{"compound": "orthorhombic AgRbTe", "space_group": "Pmma", "method": "r2SCAN", "total magnetic moment per atom [μB/atom]": 0.00}
{"compound": "Li9Mn4Ti3O16", "space_group": "P1", "method": "r2SCAN", "remark": "the magnetic order is undecided", "total magnetic moment per atom [μB/atom]": 0.51}
{"compound": "tetragonal CoReW2", "space_group": "P42/mmc", "method": "r2SCAN", "density [g/cm³]": 17.71, "crystal binding energy relative to isolated atoms [eV/atom]": 6.90, "DOS at the Fermi level [per eV per atom]": 0.886}
{"compound": "FeCrBr4", "space_group": "Fdd2", "method": "r2SCAN+U+rVV10", "total magnetic moment per atom [μB/atom]": 0.00}
{"compound": "cubic Eu3OPb", "space_group": "Pm-3m", "method": "r2SCAN", "total magnetic moment per atom [μB/atom]": 4.20}
{"compound": "2H-LiNbSe2", "method": "r2SCAN", "elastic shear modulus [GPa]": 50.3, "tensile modulus [GPa]": 122}
{"compound": "orthorhombic BeIrTa", "space_group": "Pnma", "method": "PBEsol", "enthalpy of formation [eV/atom]": -0.56}
{"compound": "Ba2GeSe4", "space_group": "P21/m", "method": "HSE06", "calculated electronic band gap [eV]": 2.41}